Computed values

Compound; System; Method; Breaking C-H bond distance at the TS [Å]; Rigid-slab imaginary frequency at the first-order saddle point, given as a positive number [cm⁻¹]; Bader charge on the adsorbate in the transition state (net) [e]; ZPE(TS) − ZPE(reactant state) [eV]
the reaction Ru(CH2CHCHCH2)(PhEt)* → Ru(CH2CHCHCH)(PhEt)* + H* on Ru(0001) precovered with 1.3 PhEt per nm²; 1.59 nm² cell, PhEt: ethylbenzene; rev-vdW-DF2; 1.49; 753; -0.87; -0.24